DFT results

formula & symmetry & case & theory & remark & result \\
\hline
In2O3 (amorphous) & - & O atom (bonded to 3 In; 2.91 Å from the defect) at interstitial H (charge -1; as H on metal; nearest metals In at 1.9 Å, In at 2.7 Å, In at 2.9 Å, In at 3.1 Å and In at 3.2 Å) & DFT-r2SCAN & such values missed their lab check; a learned potential made the glass; usually not the lowest form at this charge & C_Q(¹⁷O) 5.82 MHz; ηQ 0.64 \\
gas-phase dissociation V(O)Et3 → V(O)Et2 + C2H5 & - & - & r²SCAN-D4//ωB97X-D3(BJ) & not checked against measurements & energy required to break the bond at T = 0 K 2.08 eV \\
amorphous In-Ga-Zn oxide (In:Ga:Zn = 2:3:1) & - & O atom (bonded to 2 In and 1 Ga; 3.89 Å from the defect) at interstitial H (charge -1; as a hydroxyl; nearest metals Ga at 2.3 Å, Ga at 2.4 Å, In at 2.7 Å, In at 2.8 Å and In at 3.0 Å) & DFT-r2SCAN & not checked against measurements; a learned potential made the glass; metals trap two of the electrons, and in HSE06 such forms are almost never as stable as charge +1; includes a lasting rearrangement of the glass; without the cell's charged background, about 0.2 eV higher per unit of positive charge; with the core hole its sign may differ & initial-state chemical shift of the O 1s binding energy from its mean in the defect-free film -0.28 eV; initial-state O 1s core-level binding energy shift relative to the same atom in the defect-free structure 0.19 eV \\
Cl/Si0.5Ge0.5(100)-(2×1) at a coverage of one Cl on each dimer atom & - & etch step (*Si)GeCl3 → *SiCl + GeCl2(g) (GeCl2 leaving; once the site has reacted with 2 Cl2), at the Ge that starts bonded to Cl at 2.18, Cl at 2.18, Cl at 2.20, Cl at 2.77 and Si at 2.53 Å, whose 2.18 Å bond breaks, whose 2.53 Å bond breaks, 1.22 nm² cell & r²SCAN+rVV10 & includes the strain of a crowded layer; its k-points omit Γ, so the gap may be too wide; may include the relief of strain in an etched pit; one random arrangement of the alloy; other bonds change too & top of the slab's occupied states relative to vacuum at the end of the step, with any evolved gas removed -6.31 eV; lowest unoccupied eigenvalue of the reacted slab, referenced to the vacuum level, with no gas-phase products present -4.78 eV \\
porous organosilicate glass (SiCOH) with two methyl groups to three Si (modelled as Si27C18O45H54) & - & reaction Si-O + CH3OH → Si-OCH3 + H-O of one molecule with one Si-O bond, at one 1.61 Å bond picked for a low transition state, with the attacked Si bonded to 4 O, and the leaving O to 2 Si at an angle of 148° to the bond, at the transition state & r²SCAN+rVV10 & the glass is a bond-switching model & imaginary wavenumber ν̃‡ with the spectator glass atoms fixed 722 cm-1; Si–O distance (attacked atom to leaving atom) 1.98 Å; distance of the molecule's oxygen atom from the attacked silicon atom 1.78 Å; r(O_mol···H_transferred) 1.14 Å; leaving O–transferred H separation 1.29 Å \\
α-Al2O3(0001) hydroxylated to 15.3 bridging OH/nm² & - & reaction O-H* + GeH4 → O-GeH3* + H2 (first ligand exchange), simulation box cross-sectional area: 1.37 nm2 & HSE06-D3(BJ)//r²SCAN+rVV10 & - & vacuum-aligned lowest empty level of the slab after reaction and purge of any gaseous product -0.78 eV \\
dissociation of adsorbed IrO(CH2CHCHCH2) into adsorbed Ir(CH2CHCHCH2) and O on Ir(211) & - & - & harmonic transition-state theory on rev-vdW-DF2 & this method missed its lab check on barriers & lg(k_fwd/s⁻¹) at 200 °C 7.6; lg(k_fwd/s⁻¹) at 300 °C 8.6; lg(k_fwd/s⁻¹) at 400 °C 9.3; log10 of the reverse reaction rate per site in s⁻¹ at unit coverages and 300 °C 2.6 \\
entrance-channel complex of the gas-phase ReF6 + Al(C2H5)3 → Re(C2H5)F5 + Al(C2H5)2F exchange reaction & - & spin multiplicity 2 & ωB97X-D3(BJ) & - & r_Al–F (bond formed during the reaction) 2.20 Å; Mayer bond order of the new Al–F bond made by the reaction 0.15 \\
reaction Rh(C2H4)2(Cp)* → Rh(cyclo[CCHCHCHCH])(C2H4)2* + H* on Rh(211) precovered with 7.9 NH per nm² & - & slab area 1.78 × 10⁻¹⁴ cm² per cell & RPBE//rev-vdW-DF2 & the clean surface was searched harder than the layer; it binds differently on the clean surface; the clean surface's value is doubtful & transition-state energy relative to that on the clean surface, both referenced to the gas phase 1.38 eV \\
low-density non-crystalline InGaZnO4 (mass density 4.75 g/cm³) & - & metal with a share of the trapped electrons at an O vacancy holding one H (charge -1; with two electrons trapped on metals) & HSE06 on r²SCAN geometries & such values missed their lab check, which had only other elements; a learned potential made the glass; most sites may ionize in a larger cell; some sites aren't minima in HSE06; some sites include a lasting rearrangement of the glass; most sites are probably less stable than at charge +1 & mean absolute nuclear quadrupole coupling constant C_Q of indium-115 across the 3 sites with 5 bonded oxygen neighbours 200 MHz \\
rutile TiO2 & P42/mnm & Os on Ti's site, charge +1, spin 3/2, about D2h symmetry, nucleus: Ti with 6 O at 1.91 to 2.01 Å, 3.6 Å from the atom with the most spin, mean of 4 alike & PBEsol on HSE06 geometries & not checked against measurements & nuclear quadrupole coupling constant CQ of ⁴⁷Ti -15.4 MHz \\
zinc-blende ZnS(110) surface with one H2S for every top-layer Zn, a third of them dissociated into SH and H & - & Cl atom (bonded to Zn of the surface; accepting 2 H bonds from S) of reacted HCl (split into Cl (on Zn) and H (on S)), surface concentration Γ = 0.82 nm⁻² & r²SCAN+rVV10 & the surface is metastable, as it has a lower form; other products may be lower & d(Cl–Zn_surf) 2.31 Å; smallest hydrogen–acceptor separation in hydrogen bonds donated to this atom by sulfur 2.11 Å; vertical distance above the highest heavy atom of the adsorbate-free surface -0.2 Å \\
MgAl2O4 spinel & Fd-3m & interstitial Li, with the pure elements as reservoirs & DFT-HSE06 & a lower state may be missing; not checked against measurements & formation energy with the Fermi level at midgap 0.45 eV; preferred defect charge q with the electron chemical potential at mid-gap 1 e; E_form at the VBM (q = +1) -3.14 eV \\
AlN(0001), with NH2 on three in four of the top Al atoms and NH3 on the rest, after adsorbing 4.0 HCl per nm² & - & 1.00 nm² cell & RPBE//r²SCAN+rVV10 & the polar slab has an unscreened field & shift of the vacuum level from the unmodified surface, relative to the potential deep in the slab 0.95 eV \\
orthorhombic HfO2 & Pca2_1, orthorhombic & W at the Hf position (W_Hf), charge -1, spin 3/2, about C1 symmetry, nucleus: Hf with 7 O at 2.05 to 2.27 Å, 3.4 Å from the atom with the most spin & DFT-HSE06 & hardly checked against measurements for such a metal; the electron may be partly the host's own; the isotropic part lacks core polarization & ¹⁷⁷Hf A-tensor eigenvalue of smallest magnitude 6.65 MHz; ¹⁷⁷Hf A-tensor eigenvalue of intermediate magnitude 6.96 MHz; largest-magnitude principal value of the ¹⁷⁷Hf hyperfine tensor 7.40 MHz \\
the reaction Al(CH3CH(CH2)CH3)2(acac)* → Al(CH3CH(CH2)CH3)2* + acac* on Al/Cu-terminated η2-CuAl(001) (axes b < c < a) & - & acac: acetylacetonate & rev-vdW-DF2 & this method missed its lab check; only an estimate, as no saddle converged & activation energy from the adsorbed reactant 1.53 eV; saddle-point energy with respect to the gaseous reactant -0.91 eV \\
wurtzite GaN & - & complex of Mn at the Ga position and P at the N position (Mn_Ga–P_N), charge 0, C3v symmetry, local vibrational mode: the highest of 2, mainly a stretch of Mn-P, in a phonon gap & RPBE at r²SCAN's lattice & its lab check passed, but had no case like this & harmonic wavenumber ν̃ 463 cm-1 \\
amorphous In-Ga mixed oxide with a molar In-to-Ga ratio of 2:1 & - & O atom (bonded to 3 In; 2.95 Å from the defect) at an O vacancy holding one H (charge +1; as H on metal; the missing O was bonded to 2 In and 1 Ga; nearest metals Ga at 1.9 Å, In at 2.1 Å, In at 2.7 Å, In at 3.3 Å and In at 3.5 Å) & LAK on r²SCAN geometries & such values missed their lab check; a learned potential made the glass & C_Q(¹⁷O) 5.32 MHz \\
wurtzite AlN(0001) capacitor with short-circuited Nb(111) electrodes & - & 8 cation planes thick, bcc Nb strained to fit the film, abrupt single-domain model, at the interface that the polarization points toward & r²SCAN+rVV10 & not checked against measurements; an electrode reconstructed; the film reconstructed here & areal density of N(film)–Nb(electrode) contacts 5.1 per nm²; smallest interatomic separation between film-side N and electrode-side Nb 2.56 Å; average N(film)–Nb(electrode) bond length 2.57 Å; areal density of Al(film)–Nb(electrode) contacts 25.7 per nm²; smallest interatomic separation between film-side Al and electrode-side Nb 2.65 Å; average Al(film)–Nb(electrode) bond length 2.90 Å \\
ZrO2:(La,V) in the polar Pca2₁ phase, on 3.12% and 3.12% of cation sites respectively & - & zero external stress, one Zr30LaVO64 SQS supercell, one domain, index 1 for the long axis and 3 for the polar axis, pointing along P relative to fluorite & DFT-PBEsol & not checked against measurements & piezo coefficient d33 -2.9 pm/V; piezo coefficient d31 -5.9 pm/V; piezo coefficient d32 -2.9 pm/V; piezo coefficient d15 -6.1 pm/V; piezo coefficient d24 11.4 pm/V; piezoelectric strain coefficient d33,f of a laterally clamped film, along c -5.45 pm/V \\
SiH3N(CH3)2 adsorbed on the CO-precovered Si-terminated NiSi2(111) surface (7.8 CO/nm²) & - & slab area 1.15 × 10⁻¹⁴ cm² per cell & rev-vdW-DF2 & the surface itself rearranges; an adsorbed state may be short-lived; the layer has a lower arrangement that the search missed; the layer is metastable & shortest interfacial H–Si bond, adsorbate H to surface Si 1.80 Å; intramolecular C–N bond length of the adsorbed species 1.46 Å; intramolecular N–Si bond length of the adsorbed species 1.71 Å; largest Si-H bond length inside the adsorbate 1.63 Å \\
reaction MoH2(EtCp)2* → MoH2(cyclo[C(CHCH3)CHCHCHCH])(EtCp)* + H* on Mo(110) precovered with 9.1 H per nm² & - & slab area 1.75 × 10⁻¹⁴ cm² per cell & RPBE//rev-vdW-DF2 & - & saddle-point energy with respect to the gaseous reactant -0.77 eV; transition-state energy relative to that on the clean surface, both referenced to the gas phase 0.92 eV \\
N_O near the a-Al2O3/a-InGaZn4O7 interface & - & 2.2 Å from interface 1 on the amorphous InGaZn4O7 side & DFT-HSE06 & one site in one model; shallow levels aren't counted; includes a wider rearrangement of the stack; a more oxidized form may be more stable & thermodynamically stable charge state with EF at the valence band maximum of amorphous InGaZn4O7 5 e; charge state of lowest formation energy at the conduction band minimum of amorphous InGaZn4O7 -1 e \\
tetragonal HfSiO4 & I4_1/amd, tetragonal & complex of B at the Si position and B at the Si position (B_Si–B_Si), charge -1, spin 1/2, about C1 symmetry, nucleus: Hf with 8 O at 2.08 to 2.37 Å, 2.32 Å from the atom with the most spin & DFT-HSE06 & this charge is never the stable one; the isotropic part lacks core polarization & ¹⁷⁷Hf A-tensor eigenvalue of smallest magnitude -11.2 MHz; ¹⁷⁷Hf A-tensor eigenvalue of intermediate magnitude -11.6 MHz; largest-magnitude principal value of the ¹⁷⁷Hf hyperfine tensor -13.0 MHz \\